Simulation summary

PBE gives a (11-20)-oriented surface of AgAl [R-3m, rhombohedral] (13.3 Å thin film) an average DOS within approximately ±0.2 eV of the Fermi level of 0.400 states/eV per atom.

PBEsol gives a slab cut parallel to the (110) plane of CuSn4 (thickness ~8 Å, In replacing the outermost Sn atoms) (remark: doubtful) an average DOS within approximately ±0.2 eV of the Fermi level of 0.427 states/eV per atom.